Calculated properties

When MgZn₂O₃ (Cm, monoclinic) (+2.4% uniaxial strain along [100], other dimensions held) is calculated with PBE, the mean nearest-neighbour (NN) spacing is 2.007 Å, the minimum distance from Mg to its nearest neighbors is 1.991 Å and the longest Mg–neighbour distance in the first coordination sphere is 2.017 Å.